DFT results

## orthorhombic PbBr2 (Cmce), nanosheet, 1 ML
LDA results
CBM depth below vacuum: 4.41 eV

## rhombohedral CdHgTe2 (R3m), (11-20) slab, film thickness 7.1 Å
PBE results
CBM depth below vacuum: 4.13 eV

## monoclinic CdTiCl6 (C2), nanosheet, 1 ML
LDA results
CBM depth below vacuum: 6.05 eV

## rhombohedral Al5P2As3 (R3m), (11-20) slab, film thickness 4.0 Å
rSCAN results
CBM depth below vacuum: 3.73 eV

## chalcopyrite CuGaSe2 (I-42d), (110) slab, film thickness 6.0 Å
RPBE results
CBM depth below vacuum: 4.41 eV
experiment: CuGaSe2 (I-42d): electron affinity 4 eV

## BiSb3Te3Se3, sheet
LDA results
CBM depth below vacuum: 5.04 eV

## tetragonal Cd3STe2 (I-4m2), (100) slab, film thickness 9.1 Å
PBE results
CBM depth below vacuum: 4.20 eV

## 4H-Ge (P6_3/mmc), (10-10) slab, H-passivated thin film, t = 3.5 Å
r2SCAN results
CBM depth below vacuum: 3.09 eV

## Sn2MgO3 (Cmme), sheet, 1 layer
rev-vdW-DF2 results
CBM depth below vacuum: 2.89 eV

## monoclinic CdBiO2Cl (P2_1/m), nanosheet, 1 ML
PBE0@PBE results
CBM depth below vacuum: 3.16 eV

## ZrO2, (001) film, about 14 Å thick, with Se for the outermost O
HSE06@PBE results
CBM depth below vacuum: 3.77 eV

## RuS2 (Pnnm), (001) surface, 19.8 Å film
PBE results
CBM depth below vacuum: 4.78 eV

## alpha-SnO (P4/nmm), nanosheet, N = 3 layers
PBE+rVV10L results
CBM depth below vacuum: 3.88 eV
experiment: SnO (P4/nmm): electron affinity 3.8 eV (printed film about 4 nm thick, UPS)

## GaPO4 (I-4), (100) surface, 7.4 Å film
PW91 results
CBM depth below vacuum: 5.38 eV

## monoclinic BiSb3Te6 (Cm), nanosheet, 1 ML
PBE+D3 results
CBM depth below vacuum: 4.20 eV

## HfO2, (100) thin film, thickness: approx. 9 Å
HSE06 results
CBM depth below vacuum: 1.42 eV